Calculated properties

DD-RSH-CAM run on ullmannite-type IrSbSe (P213), Bi_Sb, sublattice concentration 1/8 finished: calculated largest energy gap near the Fermi level = 1.550 eV, calculated HOMO-LUMO gap = 1.550 eV
N12-SX run on Ga2Al4N3P3 (P3m1) finished: calculated largest energy gap near the Fermi level = 0.320 eV, calculated HOMO-LUMO gap = 0.320 eV